InY3S6 (R3, rhombohedral)
functional: DFT (PBEsol)
bulk modulus K: 76 GPa

Ga2LaGe2 (I4/mmm, tetragonal)
functional: r2SCAN meta-GGA
unit-cell parameter a: 4.784 angstrom
lattice parameter c: 9.263 angstrom
D_calc: 6.635 g/cm³
average nearest-neighbour interatomic distance: 2.709 angstrom

InCd2AgSe4 (Cm, monoclinic)
functional: PET-OMat-S (machine-learned potential)
G_H: 13.96 GPa
Young's modulus (Voigt–Reuss–Hill average): 37.70 GPa
Poisson's ratio (Hill): 0.350
longitudinal wave speed c_L in a polycrystal: 3.358 km s⁻¹
polycrystalline transverse sound velocity: 1.611 km s⁻¹
θ_D^el: 174.6 K

barium antimonate (BaSb2O6) (P4/mmm, tetragonal), +1% isotropic strain within the (001) plane
functional: r2SCAN meta-GGA
out-of-plane strain ε_⊥ for the (001) orientation: -0.603 %